First-principles data

According to PBEsol energies in the five-frequency model, Tl in a dilute Cu–Tl alloy at 253 °C and −0.8 GPa (remark: positive pressure is hydrostatic tension) has an activation energy of diffusion of the solute of 1.81 eV. At the PBEsol energies in the five-frequency model level, Sn in a dilute Cu–Sn alloy at 390 °C and −0.3 GPa (remark: positive pressure is hydrostatic tension) shows an activation energy of diffusion of the solute of 1.81 eV.